HISS gives the (010) Sr$_{4}$SbBr$_{5}$ surface (C2/m) (4.6 Å film) (remark: doubtful: it includes the strain energy of another functional's geometry) a surface energy γ of 0.4 J m-2. DFT (PBEsol) gives HfZr3P3O (Immm) a volume per atom of 16 Å^3/atom. rVV10 predicts that Bi substituting for Te (site 3 of 8) in W2MoVTe8 (P3m1) (1 in 24) (remark: doubtful: the moment doesn't fit the electron count, so bands are partly filled on this k-mesh) has a computed HOMO-LUMO gap of 0.000 eV. r2SCAN+rVV10 gives a neutral Mn-on-Ti antisite in Ti2MnTe6 (P-3m1) (36-atom cell) an average outward movement of the atoms coordinating the defect site of -0.019 Å and a largest displacement of a host atom of 0.045 Å. DFT-LDA gives Ir2SbAsS2 (P21) a harmonic mean of the directional hole effective masses of 0.483 m0. DFT-LDA predicts that GeGaSbSe (P3m1) (remark: doubtful: it relaxed to a cell whose proportions differ from the given one's by over 8%) has a volume per atom of 26 Å^3/atom. rVV10 gives substitutional P in 3R graphite (C) (1 in 64) (remark: doubtful: the moment doesn't fit the electron count, so bands are partly filled on this k-mesh) a computed HOMO-LUMO gap of 0.000 eV. DFT (PBEsol) predicts that Sr$_{3}$CaFe$_{4}$O$_{12}$ (Amm2) has an average DOS within approximately ±0.4 eV of the Fermi level of 0.265 states/eV per atom, a spin polarization near the Fermi level of -32.82 % and a highest spin magnetic moment among all atomic sites of 2.571 μB. DFT-LDA predicts that a Ge dopant on a Sn site in Sc$_{5}$Sn$_{3}$ (P6$_{3}$/mcm) (8.33% Ge) has an average DOS within approximately ±0.4 eV of the Fermi level of 0.788 states/eV per atom. SevenNet-l3i5 (machine-learned potential) predicts that neutral La on the Ca site in CaLaPTe (R3m) (28-atom cell, from the pure elements) has an energy of formation of -0.6 eV. r2SCAN+SOC predicts that a P dopant on a B site (next to 1 B and 2 C) in YB$_{2}$C (Pbam) (1 in 16) (remark: doubtful: it includes the strain energy of another functional's geometry) has a ΔE$_{sub}$ of 1.4 eV. rev-vdW-DF2 gives a Be dopant on a Pt site in MnP-type PtSi (1 in 16) (remark: doubtful: it includes the strain energy of another functional's geometry) a ΔE$_{sub}$ of 2.0 eV.